DFT results

With DFT-r2SCAN, we obtain for Fe2Ni12AlGa (I4/mmm, tetragonal) (remark: doubtful: it includes the strain energy of another functional's geometry) a mixing enthalpy with respect to P4/mmm FeNi6Ga and P4/mmm FeNi6Al of 0.989 meV/atom.